First-principles data

α-cristobalite SiO2(101) surface with 4.9 single silanol groups per nm², Cl atom (bonded to Si; accepting an H bond from O; one of 2 alike) of intact adsorbed SiCl2, surface coverage 0.61 nm⁻² by HSE06 ΔSCF on r2SCAN+rVV10 geometries (remark: not checked against measurements; at best metastable, as a reacted form is lower) => Cl 2p3/2 core-level shift (CLS) from the line of Cl bound to Si in gas-phase SiCl2 -1.41 eV
bare Ge(100) in the p(2×2) buckled-dimer reconstruction, Cl atom (in Cl3Hf; bonded to Hf; Cl-Hf 2.29 Å) of the adsorbed product of the step HfCl4 → HfCl3* + Cl*, surface coverage 0.78 nm⁻² by HSE06 ΔSCF on r2SCAN+rVV10 geometries (remark: not checked against measurements; the product may have lower forms; less sure, as electrons probably drifted into a level that the hole pulls down) => Cl 2p3/2 core-level shift (CLS) from the line of Cl bound to Hf in gas-phase HfCl4 -2.18 eV